Calculated properties

orthorhombic Sc6MgRu5 in Immm by r2SCAN meta-GGA => interband part of Im ε(ω) at a photon energy of 3 eV 14, interband part of Im ε(ω) at a photon energy of 5 eV 12
tetragonal BaLa2MgCo in P4/mmm by r2SCAN meta-GGA => color coordinate L* 79, CIELAB red-green coordinate a* 1, CIELAB b* -2, CIELAB chroma C* 2
tetragonal Mn2CoRu in P4/mmm by r2SCAN meta-GGA => ħω_p (intraband, unscreened) 4.34 eV, minimum unscreened ħω_p over polarizations 3.85 eV, position of the lowest plasmon resonance 9.70 eV, solar absorptivity of the opaque material 39 %, daylight transmittance of a 10 nm film 18 %, bandwidth of hyperbolic dispersion 0.00 eV
C12H15Cl2NO2S in Cc by r2SCAN+rVV10 => theoretical electronic band gap 4.0 eV
hexagonal MnMoSe4 in P-6m2 by r2SCAN+rVV10 => average net Bader charge per Mn atom 1.03 e, average net Bader charge per Mo atom 1.08 e, average net Bader charge per Se atom -0.53 e
CaSc5Pt6 in Cmmm by r2SCAN meta-GGA => G-modulus 39.4 GPa, Young's modulus 107 GPa, Poisson's ratio ν 0.36, density 10.9 g cm⁻³, bulk modulus B 131 GPa, elastic anisotropy index Aᵁ 0.25
orthorhombic Sc2Ni2Al in Immm by r2SCAN meta-GGA => average net Bader charge per Sc atom 1.50 e, average net Bader charge per Ni atom -1.85 e, average net Bader charge per Al atom 0.70 e
monoclinic La6BiAs2Se3 in C2/m by r2SCAN+rVV10 => unscreened plasma frequency 3.30 eV, Fermi velocity vF (rms) 5.59 ×10⁵ m/s, ρ0 × λ 26.6 ×10⁻¹⁶ Ω m², minimum plasma frequency 2.89 eV, maximum plasma frequency 3.70 eV, ρλ product along the best axis 22.0 ×10⁻¹⁶ Ω m²
LiMnO2 in Pmmn by r2SCAN+U => modulus of the manganese nuclear quadrupole coupling e²Qq/h 9.19 MHz, highest zero-field quadrupole resonance frequency of the Mn nuclei 2.62 MHz
cubic LaYPtAg in F-43m by r2SCAN meta-GGA => G-modulus 15.9 GPa, Young's modulus 44.8 GPa, Poisson's ratio ν 0.41, density 9.14 g cm⁻³, bulk modulus B 82.1 GPa, elastic anisotropy index Aᵁ 1.1
orthorhombic La3Al2Si2 in Immm by r2SCAN meta-GGA => net spin moment 0.0 Bohr magnetons per atom
triclinic C22H36N6NiO2S4 in P-1 by r2SCAN+rVV10 shifted to the HSE06 gap => n(589 nm) at 23° from the b axis 1.64, principal refractive index at 589 nm (axis inclined 29° to c) 1.91, n(589 nm) at 26° from the a axis 3.18